First-principles data

ωB97X-D3(BJ) predicts that the gas-phase protolysis Pt(CH3)2(cod) + PH3 → Pt(CH3)(PH2)(cod) + CH4 (cod: 1,5-cyclooctadiene) has an interatomic distance R(Pt-P) of the newly created bond in the first product of 2.31 angstrom, a Mayer's bond order for the new platinum-phosphorus bond in the first-listed product of 0.99, a Hirshfeld partial charge on the Pt atom of the first product of 0.31 e, a d(H–C) of the new bond in the second product of 1.10 angstrom and a Mayer bond order of the new H-C bond in the second product of 1.00.